Simulation summary

The (311) facet of Cu3Au-type PtNi3 (6.5 Å film) was studied in HISS, where its calculated band gap equals 0.00 eV.